PET-MAD-S 1.6 (machine-learned potential) run on In2ClBr in P4/mmm finished: volume = 29.5 Å³ per atom
PBE+D3(BJ) run on trigonal PdTeSe in #156 finished: lattice constant a = 3.903 Å, lattice constant c = 4.852 Å, density = 8.119 g/cm³, mean distance to the nearest neighbour = 2.612 Å
PET-OMat-S (machine-learned potential) run on tetragonal Sc2Ag2Sn in #127 finished: formation energy = -0.36 eV per atom
LAK run on PbHfO3 in I4/mcm (remark: doubtful: it includes the strain energy of another functional's geometry) finished: formation energy = -2.94 eV per atom
DFT-r2SCAN run on orthorhombic Bi2RuFeO6 in #25 (remark: doubtful) finished: magnetic moment = 0.32 μB per atom
DFT-PBEsol run on orthorhombic ordered Sn0.25Si0.75O2 in #47 finished: lattice constant a = 2.816 Å, lattice constant b = 6.159 Å, lattice constant c = 6.214 Å, density = 5.099 g/cm³, mean distance to the nearest neighbour = 1.806 Å, shortest distance from Si to its first shell of neighbours = 1.713 Å
PW91 run on tetragonal YAlN2 in #123 finished: formation energy = -1.07 eV per atom
TPSS run on trigonal HfZr2VS8 in #156 finished: magnetic moment = 0.08 μB per atom
DFT (LDA) run on IrPtCoAl3 in P4mm, +1.6% uniaxial strain along [100] finished: density of states within about 0.2 eV of the Fermi level = 0.427 states/eV per atom
SCAN run on tetragonal GdCo2GeSi in #107 finished: magnetic moment = 1.43 μB per atom
DFT-PBEsol run on monoclinic Cd2HgF6 in #12 finished: electron effective mass = 0.35 electron masses
PW91 run on tin monoselenide, two-dimensional crystal, -2% biaxial strain in its plane finished: ionization energy = 4.15 eV